DFT results

Lu7Pd6 (P4/mmm) by a learned potential, harmonic, on a structure that the potential relaxed and DFT didn't → lowest zone-center optical phonon frequency (MLIP, imaginary shown as negative) 15 cm-1, maximum phonon frequency at Γ from a machine-learned interatomic potential (no NAC) 140 cm-1, minimum phonon frequency over cell-doubling q-points with a machine-learned interatomic potential (negative values denote imaginary frequencies) -35 cm-1, MLIP minimum phonon frequency ω_min (negative if imaginary, otherwise 0) -35 cm-1, highest phonon frequency from a machine-learned interatomic potential 142 cm-1
Ga2SbP (I-42d), H interstitial by r2SCAN, against HSE06's band edges → E_C − E_D 0.86 eV, acceptor energy level E_A measured from the top of the valence band 0.74 eV, trap depth of the deepest defect level, relative to the nearest band edge 0.74 eV, formation energy of interstitial H⁺ with the Fermi level at the valence band maximum 1.33 eV
LiBC (P-6m2) by r2SCAN meta-GGA → mean atomic volume 8 A^3/atom
Ga2SeO6 (P42/mnm) by derived from HSE06, and from the study of doping limits (r2SCAN, against HSE06's band edges) → separation of the n-type and p-type Fermi-level pinning energies 2.07 eV
K3Ba70(BO3)24P23 (P-3m1) by r2SCAN meta-GGA → ΔH_f -2.5 eV/atom
YbPtCu4(311) (F-43m) by r2SCAN meta-GGA → surface energy per unit area 1.5 J m-2
Hf3C2Te (P63/mmc) by r2SCAN meta-GGA → theoretical density 12.07 g/cm^3, energy relative to competing phases 44 meV/atom, cohesive energy per atom 7.07 eV/atom, DOS at E_F 0.16 per eV per atom
RuAl3Ge2 (Pbcn) by r2SCAN meta-GGA → mean atomic volume 16 A^3/atom
AuCrO2 (R-3m) by r2SCAN meta-GGA → modulus of rigidity (G) 62 GPa, Young's modulus E 166 GPa
Li3Mg13Al13As4Se8S20 (P-42m) by r2SCAN meta-GGA → theoretical density 2.68 g/cm^3, energy relative to competing phases 24 meV/atom, cohesive energy per atom 4.02 eV/atom
MgTe (P-3m1) by DD-RSH-CAM with spin-orbit coupling → calculated lowest direct band-to-band transition energy minus band gap in DD-RSH-CAM 0.00 eV
La6Sn6V5S22 (P-1) by r2SCAN+rVV10 → incompressibility 59 GPa
Nb4AuC3 (P63/mmc) by DFT-LDA → modulus of rigidity (G) 95 GPa, Young's modulus E 256 GPa
PbGe6O14 (C2/m) by HSE06 hybrid DFT → calculated minimum direct energy gap 2.72 eV, calculated band gap with SOC 2.74 eV
SmTc2Si2(112) (I4/mmm) by r2SCAN meta-GGA → surface energy per unit area 1.8 J m-2
ZnZr8N4 (I4/m), neutral N vacancy, N-rich by r2SCAN meta-GGA → E_f 4.2 eV
Ca4Be3(SeO4)F12 (P-4) by r2SCAN+rVV10 → theoretical density 3.48 g/cm^3, energy relative to competing phases 9 meV/atom, cohesive energy per atom 5.30 eV/atom
RbAcS2 (R-3m) by HSE06 hybrid DFT → calculated minimum direct energy gap 3.87 eV, calculated band gap with SOC 3.66 eV
Sr2CaAl2As2P2 (C2/c) by derived from a search for surface states (r2SCAN) (remark: may differ on a face or cut of like energy) → surface band gap as a percentage of the bulk gap at the semi-local level 100 %
Ta4W18SbP (P4mm) by DFT (PBEsol) → modulus of rigidity (G) 131 GPa, Young's modulus E 335 GPa
Ge4As2Te7 (R3m) by HSE06 hybrid DFT → calculated minimum direct energy gap 0.50 eV
BiTi8O7 (Cmmm) by r2SCAN meta-GGA → incompressibility 165 GPa
Ni7Sc2O10 (P-1), ion: Cu, by: interstitial, directions: 1 by a search for hops corrected in HSE06 (with a learned potential, which alone relaxed some or all structures) → E_m (Cu_i, lowest-barrier path, HSE06) 4.17 eV
Zr2W3Re (R-3m) by r2SCAN meta-GGA → theoretical density 13.98 g/cm^3, energy relative to competing phases -20 meV/atom, cohesive energy per atom 7.37 eV/atom, DOS at E_F 0.40 per eV per atom
orthorhombic ZnSnN2(120) (Pna21) by r2SCAN meta-GGA → r2SCAN E_ads(NH3, molecular) -1.39 eV
Ti2Sn2F15 (P1) by r2SCAN+U+rVV10 → incompressibility 16 GPa
Mg2Zn3O5(120) (Pna21) by r2SCAN meta-GGA → ionization energy 6.3 eV
YPt2Sn(10-10) (P63/mmc) by r2SCAN meta-GGA → surface energy per unit area 1.4 J m-2
BeAl2SiN4 (Pna21) by HSE06 hybrid DFT → calculated minimum direct energy gap 6.19 eV
AlSbO4 (I41md) by G0W0 with the Bethe-Salpeter equation (from r2SCAN) → calculated G0W0+BSE optical gap 4.04 eV, lowest direct exciton energy (G0W0+BSE) 4.04 eV, calculated E_b of the optical-gap exciton 0.31 eV
FeAsO4 (P3121) by r2SCAN+U → theoretical density 3.66 g/cm^3, energy relative to competing phases 24 meV/atom [expt.: FeAsO4 (monoclinic, P21/c): density = 4.32 g/cm³ (single crystal, specific gravity)]
Rh2Sb (Pnma) by r2SCAN meta-GGA → ΔH_f -0.4 eV/atom